We ran DFT (PBE) on a (11-20)-oriented surface of CuPt-ordered GaAs0.5Sb0.5 (space group R3m, #160) (6.4 Å film) and found that its electron affinity is 4.61 eV. When Sn on the Al site (Sn_{Al}) in AlCr2VO6 (space group R3, #146) (1 in 4) is calculated with r2SCAN meta-GGA (remark: not the ground state), the total magnetic moment per cell is 33 μ_B and the maximum site-projected spin moment is 2.478 μ_B. When a (001)-oriented surface of wolframite-type WMnO4 (7.5 Å film) is calculated with HSE06 hybrid DFT, the net magnetization is 0.83 μ_B/atom. We ran DFT-LDA on the (010) surface of Ta3CN2 (space group Amm2) (18.5 Å film) (remark: doubtful: it includes the strain energy of another functional's geometry) and found that its γ_surf is 3.68 J/m2.